First-principles data

r2SCAN gives CeRh3B (space group Pm-3m) a formation energy from the elements of -0.80 eV per atom.

linear response in r2SCAN predicts that Ti₂TcB₂ (titanium technetium boride) (space group P4/mbm) has a r2SCAN electron-phonon coupling strength of 0.21.

r2SCAN+rVV10 predicts that KCrSnSe₄ (potassium chromium tin selenide) (space group Pm) has an electron DOS mass of 0.75 m0, an effective electron mass m_n* in the direction of lowest mass of 0.33 m0, a largest principal value of the conduction-band effective mass tensor of 2.84 m0, an energy of the next band above the CBM at the same k-point, relative to the CBM of 1.34 eV, a hole density-of-states effective mass of 3.38 m0 and a smallest principal effective mass of holes of 0.40 m0.

r2SCAN+rVV10 predicts that KAlAs2 (space group P42/mnm) has a magnetization M of 0.00 μ_B/atom.

r2SCAN gives AlB2-type tantalum diboride a formation energy from the elements of -0.68 eV per atom. In experiments on it, the formation enthalpy is -50 kcal/mol (298 K).

r2SCAN predicts that β-ThNa₂F₆ has a clamped-ion permittivity ε_∞ computed with the r2SCAN functional of 2.29.

r2SCAN predicts that Y3Zn6Ga5 (space group Immm) has a formation energy from the elements of -0.51 eV per atom.

Boltzmann equation in PET-MAD, on a structure that the potential relaxed and DFT didn't predicts that LiRhF₄ (lithium rhodium fluoride) (space group P2₁/c) (temperature: 300) has an average κ_L at 300 K (MLIP, BTE) of 5.46 W/m·K, a maximum directional lattice thermal conductivity κ_lat at T = 300 K (BTE with MLIP force constants) of 7.75 W/m·K, a LTC in the most thermally resistive direction at 300 K from the phonon Boltzmann equation with MLIP force constants of 3.09 W/m·K, a ratio of κ_L along the most conductive direction to that along the least conductive at 300 K (Boltzmann transport, ML interatomic potential) of 2.51, an orientation-averaged phonon thermal conductivity at 300 K excluding phonon-isotope scattering (BTE with MLIP force constants) of 5.47 W/m·K and a mode-averaged relative phonon linewidth ⟨Γ/ω⟩ (MLFF + BTE, 300 K) of 3.5 %.